DFT results

Fe5B2Si (space group I4/mcm, tetragonal) by SevenNet-l3i5 (machine-learned potential) → heat of formation -0.43 eV/atom
TaZrV2Si4 (space group Pmm2, orthorhombic) by TPSS (remark: doubtful: it includes the strain energy of another functional's geometry) → heat of formation -0.35 eV/atom
SnZrSi2O8 (space group P3m1, trigonal) by MACE-MPA-0+D3(BJ) (machine-learned potential) → heat of formation -2.45 eV/atom
Cr8Mn15B6 (space group Fm-3m, cubic) by DFT (PBE) → heat of formation -0.16 eV/atom
TaVO5 (space group Pmn2_1, orthorhombic) by TPSS (remark: doubtful: it includes the strain energy of another functional's geometry) → heat of formation -2.48 eV/atom
WMoC2 (space group R-3m, rhombohedral) by PET-OMat-S (machine-learned potential) → heat of formation 0.18 eV/atom
Ba2TiVS6 (space group P-3m1, trigonal) by r2SCAN meta-GGA (remark: doubtful: it includes the strain energy of another functional's geometry) → heat of formation -1.76 eV/atom
Na2TaNbO6 (space group P4/mmm, tetragonal) by r2SCAN meta-GGA (remark: doubtful: it includes the strain energy of another functional's geometry) → heat of formation -2.76 eV/atom
Zr2CN (space group P-3m1) by RPBE (remark: doubtful: it includes the strain energy of another functional's geometry) → heat of formation -1.28 eV/atom
ZrCr3B2 (space group P6/mmm, hexagonal) by PET-OMat-S (machine-learned potential) → heat of formation -0.29 eV/atom
PdAl2Sn2 (space group P-3m1, trigonal) by DFT-LDA → heat of formation -0.19 eV/atom
Cs2Tl2Br3Cl3 (space group Fmm2, orthorhombic) by r2SCAN meta-GGA → heat of formation -1.48 eV/atom
SnSiWO6 (space group R3, rhombohedral) by DFT-LDA (remark: doubtful: it includes the strain energy of another functional's geometry) → heat of formation -2.27 eV/atom
Sc5InAlN7 (space group Cm, monoclinic) by DFT (PBEsol) → heat of formation -1.60 eV/atom
aluminium tantalate (AlTaO4) (space group P-4m2, tetragonal) by r2SCAN meta-GGA → heat of formation -3.01 eV/atom
La2CoNiTe6 (space group R-3) by MACE-MPA-0 (machine-learned potential) → heat of formation -0.79 eV/atom